First-principles data

Q: What does r²SCAN+rVV10 give for a Cl atom (bonded to 2 In of the surface) of reacted HfCl4 (split into Cl3Hf (on In and O) and Cl (on In)) on bare bixbyite In2O3(111) (coverage 0.56 per nm²) (remark: other products may be lower)?
A: The shortest bond length Cl-In (to the surface) is 2.66 Å, the longest bond length Cl-In (to the surface) is 2.82 Å and the height above the adsorbate-free surface's top heavy atom is 0.8 Å.